Task: estimate the DFT-PBEsol result for In2Sc3AlN6 (indium scandium aluminum nitride) in Cm, #8 (remark: doubtful).
Answer: electron band mass 0.51 m_e